PtSSe (No. 156), ordering with P3m1 symmetry, 38% of pairs unlike | MACE-MPA-0+D3(BJ) (machine-learned potential) | ΔE relative to the P3m1 ordered structure (25% unlike pairs) -10.59 meV per atom